Simulation summary

At the OFR2 level, orthorhombic WZrO<sub>4</sub> (Cmmm, no. 65) shows a mean atomic volume of 12.1 Å³ per atom.
At the PBEsol level, WIn2AsO8 (Cmmm) (on the lattice of WIn2SbO8) shows an average DOS within approximately ±0.4 eV of the Fermi level of 0.104 states/eV per atom.